Simulation summary

Compound  Case  Functional  Remark  Result
clean buckled-dimer Ge(100)-p(2×2)  reaction AlMe2(OiPr) → AlMe(OiPr)* + Me* (dissociative adsorption), surface cell area 1.28 nm²  r2SCAN+rVV10  not checked against measurements  E_ads of the unreacted molecule (negative = bound) -2.06 eV; product energy referenced to the separated reactants -2.02 eV; best-site reaction energy, separated reactants to product (best of the sites found) -2.41 eV
α-cristobalite SiO2(101) surface with 4.9 single silanol groups/nm²  reaction La-O-H* + LaCp3 → La-O-La(C5H5)2* + CpH (next cycle's ligand exchange; following O-H* + LaCp3 → O-La(C5H5)2* + CpH and then O-La(C5H5)2* + H2O → O-La(C5H5)(OH)* + CpH and then O-La(C5H5)(OH)* + H2O → O-La(OH)2* + CpH; the grafted La is bonded to two O and two OH of the surface), 1.63 nm² surface cell  r2SCAN+rVV10  not checked against measurements; the reference surface relaxed to a lower form; the starting fragment isn't quite the equation's  binding energy of the reactant to the surface (negative if bound) -1.72 eV; reaction energy after byproduct desorption, relative to the separated reactants -0.76 eV; ΔE (separated reactants → adsorbed products, before desorption) -1.30 eV; energy of desorption of the volatile reaction product 0.54 eV
(0001) face of β-Si3N4 bearing 6.0 NH2 and 6.0 NH per 100 Å²  reaction N-SiHCl2* + H → N-SiCl2* + H2 (hydrogen abstraction by a radical; following N-H* + SiHCl3 → N-SiHCl2* + HCl; the grafted Si is bonded to one NH of the surface), 1.50 nm² surface cell  RPBE//r2SCAN+rVV10  not checked against measurements; no other adsorption site was searched  binding energy of the reactant to the surface (negative if bound) 0.11 eV